Crystal; Space group; Case; Method; Remark; Result
tetragonal ZnYSbO; P4/nmm, tetragonal; neutral missing Sb atom, 32-atom cell; WC; doubtful; "net μ_spin per cell 0.000 μB; largest single-site spin moment (m_max) 0.000 μB"
Bi2InS4I; C2/m; As substituting for S (next to 1 Bi and 2 In), 1 in 24; r²SCAN+rVV10; -; "net μ_spin per cell 1 μB; largest single-site spin moment (m_max) 0.290 μB"
β-tellurium(VI) oxide; -; Si dopant on a Te site, 1 in 8; r2SCAN meta-GGA; -; "net μ_spin per cell 2 μB; largest single-site spin moment (m_max) 0.278 μB"
tetragonal AuCuCs2Cl2Br4; I4/mmm, tetragonal; neutral missing Br atom, 30-atom cell; r2SCAN meta-GGA; -; "net μ_spin per cell 1 μB; largest single-site spin moment (m_max) 0.428 μB"
orthorhombic Y2SSe2; Cmcm, orthorhombic; Sb dopant on a S site, 1 in 6; r²SCAN+rVV10; doubtful; "net μ_spin per cell 0.333 μB; largest single-site spin moment (m_max) 0.117 μB"
Y3CuGeSe7; P63; Mn substituting for Cu, 1 in 4; DFT-LDA; doubtful: the moment doesn't fit the electron count, so bands are partly filled on this k-mesh; "net μ_spin per cell 4.723 μB; largest single-site spin moment (m_max) 4.439 μB"
cubic potassium astatide; Fm-3m, cubic; neutral H in an interstitial position, 32-atom cell; r2SCAN meta-GGA; -; net μ_spin per cell 1 μB
trigonal Sn4ZrS7Se3; P3m1, trigonal; I dopant on a Se site (site 1 of 3), 1 in 9; MS0; doubtful: the moment doesn't fit the electron count, so bands are partly filled on this k-mesh; "net μ_spin per cell 0.637 μB; largest single-site spin moment (m_max) 0.051 μB"
Bi2Ge3O9; P63/m; Zn substituting for Bi, 1 in 4; DD-r²SCANH; doubtful; net μ_spin per cell 1 μB
hexagonal perovskite Nb4Ba5O15; -; Sc dopant on a Nb site (3-fold site), 1 in 4; r²SCAN+SOC; -; "net μ_spin per cell 1.997 μB; largest single-site spin moment (m_max) 0.555 μB; largest magnitude of the atomic orbital moment μ_L 0.002 μB"
trigonal barium cobalt tantalate; P-3m1, trigonal; W dopant on a Ta site, 1 in 4; rev-vdW-DF2+U; -; "net μ_spin per cell 5.001 μB; largest single-site spin moment (m_max) 2.685 μB"
monoclinic ordered W0.5Mo0.5S0.5Se1.5; P2/m, monoclinic; Bi dopant on a Se site (site 3 of 3), 1 in 12; r²SCAN+D3(BJ); doubtful: the moment doesn't fit the electron count, so bands are partly filled on this k-mesh; "net μ_spin per cell 0.875 μB; largest single-site spin moment (m_max) 0.130 μB"
orthorhombic IrCuGeS4; Imma, orthorhombic; neutral Ir on the Ge site, 28-atom cell; r2SCAN meta-GGA; doubtful: the moment doesn't fit the electron count, so bands are partly filled on this k-mesh; "net μ_spin per cell 0.659 μB; largest single-site spin moment (m_max) 0.054 μB"
cubic copper(I) tetracyanoborate; P-43m, cubic; Ga dopant on a N site, 1 in 16; DFT (PBEsol); -; "net μ_spin per cell 2 μB; largest single-site spin moment (m_max) 0.752 μB"
rhombohedral perovskite lanthanum aluminium oxide; -; Nb dopant on a La site, 1 in 8; TM; -; "net μ_spin per cell 2 μB; largest single-site spin moment (m_max) 1.446 μB"
wadsleyite (Mg2SiO4); Imma; Pt substituting for Si, 1 in 8; DFT-LDA; -; "net μ_spin per cell 2 μB; largest single-site spin moment (m_max) 0.956 μB"
triclinic Fe3Li3Cs3AsS5; P1, triclinic; middle pair; r2SCAN meta-GGA; doubtful; "net μ_spin per cell 22 μB; energy change ΔE on forming the pair from isolated defects -0.002 eV"
rhombohedral ordered CaSn0.75Ge0.25N2; R-3m, rhombohedral; neutral missing Ca atom (site 1 of 2), 32-atom cell; DFT (PBEsol); doubtful: the moment doesn't fit the electron count, so bands are partly filled on this k-mesh; "net μ_spin per cell 1.109 μB; largest single-site spin moment (m_max) 0.086 μB"
sulvanite-type Cu3VTe4; P-43m; Zn substituting for Cu, 1 in 12; r2SCAN meta-GGA; -; "net μ_spin per cell 1 μB; largest single-site spin moment (m_max) 1.010 μB"
tetragonal ZnCd2Mg3Te6; P-4m2, tetragonal; neutral missing Cd atom, 48-atom cell; PBEsol+D3; doubtful; "net μ_spin per cell 0.079 μB; largest single-site spin moment (m_max) 0.036 μB"
WIrO4; Cmmm; Cr substituting for W, 1 in 4; HSE06 hybrid DFT; -; "net μ_spin per cell 1.32 μB; largest single-site spin moment (m_max) 2.842 μB"
alpha-silver aluminium oxide; -; Ni dopant on an Al site, 14.3% Ni; r2SCAN meta-GGA; -; "net μ_spin per cell 1 μB; largest single-site spin moment (m_max) 1.056 μB"
trigonal RuAgKF6; P312, trigonal; neutral He in an interstitial position, 27-atom cell; r2SCAN meta-GGA; -; net μ_spin per cell 6 μB
orthorhombic CuCoCa2N2; Pmmm, orthorhombic; neutral missing Co atom, 24-atom cell; r²SCAN+rVV10; -; "net μ_spin per cell 3 μB; largest single-site spin moment (m_max) 2.122 μB"